Simulation summary

[DFT-r2SCAN] monoclinic lithium ruthenate in C2/m, #12: calculated density = 5.18 g/cm^3, decomposition energy ΔEd (compound minus competing phases) = -7 meV atom⁻¹, cohesive energy = 4.71 eV/atom, density of states at the Fermi level = 0.02 per eV per atom
[DFT-r2SCAN] cotunnite-type strontium hydride in Pnma, #62: calculated density = 3.34 g/cm^3, cohesive energy = 2.82 eV/atom; vs expt.: density = 3.26 g/cm³ (orthorhombic), cohesive energy = 2.69 eV per atom